Simulation summary

- SnSiO₃ [P2/c]: SevenNet-0 (machine-learned potential) atomic volume 16 Å³/atom
- CAl₄Br₆O [R3m]: LDA atomic volume 27 Å³/atom
- ordered Sr₀.₅Ca₀.₅CuAs [P-3m1], +1.5% [0001] uniaxial strain: GGA-PBEsol atomic volume 21 Å³/atom
- ordered In₀.₅Ga₀.₃₇₅Al₀.₁₂₅As [P-4m2], +1.5% [110] uniaxial strain: r²SCAN atomic volume 26 Å³/atom
- Na3VTe4 [R3m], at 6 GPa: MACE-MPA-0+D3(BJ) (machine-learned potential) atomic volume 24 Å³/atom
- ordered PbS₀.₂₅Se₀.₅Te₀.₂₅ [Fmmm]: GGA-PBEsol atomic volume 29 Å³/atom
- ordered Cd₀.₂₅Hg₀.₇₅S₀.₂₅Te₀.₇₅ [Amm2]: N12 atomic volume 33 Å³/atom
- bismuth disulfide [C2/m]: rev-vdW-DF2 atomic volume 24 Å³/atom